First-principles data

Q: What does GW (G0W0 from PBEsol) give for tetragonal AgBGeO<sub>4</sub> [I-4]?
A: The calculated band gap is 3.95 eV.

Q: What does HSE06 give for orthorhombic Al<sub>3</sub>PdRu<sub>2</sub> [Cmmm]?
A: The calculated band gap is 0.00 eV.

Q: What does HSE06 give for wurtzite boron monophosphide (under biaxial strain of +0.5% in the (10-10) plane)?
A: The calculated band gap is 1.79 eV.
When unstrained BP (zinc blende, F-43m) is measured, the band gap is 2.0 eV.

Q: What does HSEsol+SOC give for rhombohedral Mg<sub>2</sub>O<sub>5</sub>SnZn<sub>2</sub> [R3m]?
A: The calculated band gap is 0.00 eV.

Q: What does HSE06 give for hexagonal C<sub>4</sub>Hf<sub>3</sub>Zr [P-6m2]?
A: The calculated band gap is 0.00 eV.

Q: What does LDA give for monoclinic lead(II) titanate (PbTiO<sub>3</sub>) [P2<sub>1</sub>/m]?
A: The calculated band gap is 2.94 eV.

Task: estimate the DD-r2SCANH+SOC result for orthorhombic Mg<sub>2</sub>O<sub>7</sub>SrTi<sub>2</sub> [Imm2] (at a pressure of 8 GPa).
Answer: calculated band gap 4.35 eV

Task: estimate the evGW0@r2SCAN result for rhombohedral GaN<sub>7</sub>Sc<sub>6</sub> [R-3].
Answer: calculated band gap 1.43 eV